Simulation summary

We ran LDA on rhombohedral ordered In0.6Al0.4P (space group No. 160) (-2% biaxial strain parallel to (11-20)) and found that its average electron effective mass is 0.39 mₑ.